PdNi5PtGe4 [P3m1, trigonal], neutral Pt_Ge center (7-fold site), vs. pure elements, 33 atoms/cell by PET-OMat-S (machine-learned potential) -> defect formation enthalpy ΔH_f 1.34 eV
YTaN2 [Pnma] by r2SCAN -> N(E) within ~0.4 eV of E_F 0.192 states/eV per atom
WCrFeAl [F-43m, cubic], (110) surface plane, 6.2 Å slab by PBEsol+DMFT -> largest lasting magnetic moment of any d shell in the paramagnetic regime 2.971 μ_B, largest instantaneous d-shell magnetic moment 3.346 μ_B
Hg3Te2S [C2, monoclinic] by r2SCAN -> hole effective mass (harmonic mean over directions) 1.007 mₑ
GaAl4PAs4 [Imm2, orthorhombic] by HLE17 -> calculated lowest direct band-gap energy E_dir 2.149 eV
Ti4VAl2C3 [R3m, rhombohedral], neutral Va_Ti center (site 3 of 4), vs. pure elements, 40 atoms/cell by HSE06 (remark: doubtful: it includes the strain energy of another functional's geometry) -> defect formation enthalpy ΔH_f 4.78 eV
Zr5Sb3As [P63/mcm] by r2SCAN+SOC -> N(E) within ~0.4 eV of E_F 0.528 states/eV per atom
Fe4Pd4Ni5 [I4/m, tetragonal], (100) surface plane, 9.4 Å slab by r2SCAN (remark: doubtful: it includes the strain energy of another functional's geometry) -> specific surface energy 1.99 J/m2
chalcopyrite ZnGeAs2, Ti_Zn center, 1/8 substitution by MACE-MPA-0 (machine-learned potential) -> substitution energy E_sub 0.39 eV
MgAuBiTe3 [P21/m] by PBEsol -> θ_D from elastic constants 141.9 K
Ti2Ag3AuGa2 [P4mm] by TM (remark: doubtful: it includes the strain energy of another functional's geometry) -> TiAu2Ga–TiAg2Ga mixing energy (P4/mmm endmembers as reference) -7.216 meV/atom
Ta2MoPd [P4/mmm, tetragonal] by PET-OMat-S (machine-learned potential) -> cell volume per atom 16.9 A^3/atom
SrAl2Se4 [Cccm, orthorhombic], Sn_Al center, 1/16 substitution by PBEsol+D3 -> total spin moment m_s of the cell 1 μ_B, largest single-site spin moment (m_max) 0.147 μ_B
YMn4Si2 [Cmmm, orthorhombic], (110) surface plane, 14.7 Å slab by HISS -> workfunction 4.83 eV
Mg2ZrO4 [I41/amd], Au substituting for Mg, 1 in 8 by LDA -> calculated max. energy gap near E_F 1.508 eV, calculated HOMO-LUMO gap 0.000 eV
Nb6C3N [R3, rhombohedral], B_C center (site 1 of 3), 1/12 substitution by r2SCAN+SOC -> N(E) within ~0.4 eV of E_F 0.425 states/eV per atom
Mg3Pb3P2TeO14 [P321, trigonal], Si_P center, 1/4 substitution by ωB97X (remark: doubtful: a hybrid seldom loses a moment, so this one has probably kept a false state from its start) -> calculated max. energy gap near E_F 7.171 eV, calculated HOMO-LUMO gap 0.000 eV, total spin moment m_s of the cell 0.000 μ_B, largest single-site spin moment (m_max) 0.000 μ_B; vs observed: undoped Mg3Pb3P2TeO14 (trigonal, P321): band gap = 4.96 eV
Cu2CdGeTe4 [I-42m], Sc substituting for Cd, 1 in 4 by r2SCAN+D3(BJ)-ATM (remark: doubtful) -> total spin moment m_s of the cell 0.281 μ_B, largest single-site spin moment (m_max) 0.089 μ_B
Nb4W2Mo3 [P-3m1, trigonal], Sc_Nb center (14-fold site), 1/16 substitution by HSE06 -> substitution energy E_sub 1.43 eV
ScAs [P6_3/mmc, hexagonal], neutral As_i center, in the scandium-rich limit, using a cell of 32 atoms by PET-OMat-S (machine-learned potential) -> defect formation enthalpy ΔH_f 4.59 eV
ScMnGe [P4/nmm, tetragonal], (100) surface plane, 9.5 Å slab by HSE03 -> calculated bandgap energy 0.00 eV
CoNiSi [Pnma, orthorhombic] by LDA -> calculated bandgap energy 0.00 eV
HfFeB4 [Cmmm, orthorhombic], (010) surface plane, 9.0 Å slab by HSE06 -> workfunction 4.83 eV
Ba2AuAg3Sn4 [C222], Cs substituting for Ba, 1 in 6 by r2SCAN -> N(E) within ~0.4 eV of E_F 0.469 states/eV per atom
TaMo3ReS10, sheet by HISS -> IP 5.92 eV
Ba3HfSn2O9 [P-3m1, trigonal], Ge_Sn center, 1/6 substitution by GW (G0W0 from PBEsol) -> calculated max. energy gap near E_F 4.012 eV, calculated HOMO-LUMO gap 4.012 eV
TlInF3 [C2/m, monoclinic], (110) surface plane, 4.2 Å slab by r2SCAN -> EA 3.03 eV
Pd7Au5 [C2/m, monoclinic], (100) surface plane, 19.2 Å slab by r2SCAN -> N(E) within ~0.2 eV of E_F 1.181 states/eV per atom
Ga4Al2P3Sb3 [Cm, monoclinic], In_Al center (next to 2 P and 2 Sb), 1/6 substitution by r2SCAN+SOC -> substitution energy E_sub 0.30 eV
Mg4Hf2Ti2P3N5 [P1, triclinic] by r2SCAN -> cell volume per atom 14.5 A^3/atom
HfSiC2 [P3m1], neutral Si-on-Hf antisite (site 3 of 4), 48-atom cell, from the pure elements by r2SCAN+SOC (remark: doubtful: it includes the strain energy of another functional's geometry) -> defect formation enthalpy ΔH_f 0.76 eV
ordered Hg0.6Zn0.4Te [C2, monoclinic], (100) surface plane, 20.0 Å slab by HSE06 -> specific surface energy 0.39 J/m2